Computed values

AlAuZnTe₄ (I-4) by DFT-PBEsol => cell volume per atom 28.6 Å³ per atom
TaWTe₄ (Cmm2), at the lattice parameters of WTiTe₄ by OFR2 => N(E) within ~0.2 eV of EF 0.541 states/eV per atom
CAuClSe (Cmcm), (010) in-plane biaxial strain of -1% by rVV10 (remark: doubtful) => electron band mass 0.98 m_0
Mg₃Au₈ (C2/m) by DFT-r2SCAN => cell volume per atom 17.3 Å³ per atom
Cu6InSn (P-6m2) by optPBE-vdW => cell volume per atom 14.8 Å³ per atom
Nb₂Ta₂CN₃ (Cm), -3% strain along [100], no Poisson relaxation by DFT-r2SCAN (remark: doubtful) => elastic strain energy 20.66 meV atom⁻¹
GeBi₆Te₁₀ (R-3m), (0001) in-plane biaxial strain of -2.4% by rev-vdW-DF2 => elastic strain energy 8.142 meV atom⁻¹, average in-plane normal stress (+ tensile, − compressive) -1.624 GPa
Ag3InP2O8 (C2/m), +1.5% biaxial strain in the (001) plane by MACE-MPA-0 (machine-learned potential) => elastic strain energy 1.856 meV atom⁻¹, average in-plane normal stress (+ tensile, − compressive) 1.463 GPa
BiO₂ (bismuth dioxide) (C2/c), (001) in-plane biaxial strain of +3% by DFT-PBEsol => elastic strain energy 11.50 meV atom⁻¹, average in-plane normal stress (+ tensile, − compressive) 4.416 GPa
cubic strontium stannate by HSE12s => calculated band-gap energy 3.50 eV; vs observed: SrSnO3 (Pnma): band gap 4.16 eV
Ni₅Pt₃Ge₃Si₅ (Cm) by PET-OMat-S (machine-learned potential) => formation energy from the elements -0.47 eV atom⁻¹
Ti₃SiO (Pm-3m) by DFT-PBEsol => cell volume per atom 13.0 Å³ per atom